Computed values

According to r2SCAN, Mg2La2Pd (space group #139) (under biaxial strain of +3% in the (001) plane, other dimensions fixed) has a lowest zone-center optical phonon frequency (negative if imaginary) of 44.84 cm^-1. According to HSE06, Ca2H3Br (space group #164) (remark: without LO-TO splitting) has a highest optical phonon frequency at Γ of 1080 cm^-1. According to PET-OMat-S (machine-learned potential), ZrHf2B6 (space group #191) has a Hill-averaged shear modulus G_H of 232.9 GPa, a Young's modulus (Voigt–Reuss–Hill average) of 525.9 GPa, an elastic modulus C11 of 561.6 GPa, an elastic modulus C12 of 36.44 GPa, an elastic modulus C13 of 127.3 GPa and an elastic modulus C33 of 423.1 GPa. At the MACE-MPA-0 (machine-learned potential) level, FeRh2In (space group P4/mmm) (-4.5% uniaxial strain along [100], other dimensions held) shows an elastic strain energy of 27.84 meV atom⁻¹ and a uniaxial stress (tension positive) of -13.74 GPa. At the PET-OMAD-S (machine-learned potential) level, cadmium(II) oxide (CdO) (space group #136) shows an elastic modulus C44 of 14.11 GPa and a ν_VRH of 0.420. At the r2SCAN level, NaZnSeH (space group #166) (+0.75% isotropic strain within the (11-20) plane) shows a lowest zone-center optical phonon frequency (negative if imaginary) of 48.93 cm^-1, a mean electronic dielectric constant ε_∞ of 4.591 and a directionally averaged long-wavelength refractive index of 2.143. According to r2SCAN, Ca2AsP3N8 (space group P1) has an effective mass of electrons of 0.95 m_e. At the r2SCAN level, Mg2ScPd3 (space group #123) (uniaxial strain ∥ [110]: -1.5%) shows an average lateral strain of 0.424 %. According to r2SCAN, TaAgAl (space group Imma) has a density of states within about 0.2 eV of the Fermi energy of 0.479 states/eV per atom. At the r2SCAN level, ordered Cd0.4Zn0.6Te (space group #119) ([100]–[001] shear strain: +1.2%) shows a lowest zone-center optical phonon frequency (negative if imaginary) of 32.44 cm^-1. At the r2SCAN+D3(BJ)-ATM level, ordered Cs0.5Rb0.5Na0.25Li0.75S (space group #42) (remark: doubtful: it includes the strain energy of another functional's geometry) shows a formation enthalpy of -1.42 eV per atom. At the HISS level, ordered Ge0.25Si0.75 (space group #67) shows a mean atomic volume of 21.6 Å3/atom. At the PBEsol level, cotunnite-type lead(II) bromide (space group #62) (at 6 GPa) (remark: without LO-TO splitting) shows a highest optical phonon frequency at Γ of 162 cm^-1. As measured, unstrained S (α, orthorhombic, Fddd) has a refractive index of 2.0377 (at 589 nm, orthorhombic). According to HSE06+BSE, sulphur (S) (space group #154) (under uniaxial strain of +1.5% in the [0001] direction, other dimensions fixed) has an E_B of the lowest-lying direct exciton of 0.813 eV, an E_opt (first bright exciton) of 2.902 eV and a n at 589 nm including e–h interaction of 2.651. According to HSEsol, HgBiSb (space group #156) has a mean atomic volume of 29.5 Å3/atom. According to r2SCAN+SOC, TiTaSb (space group I4/mmm) has a density of states within about 0.2 eV of the Fermi energy of 0.554 states/eV per atom.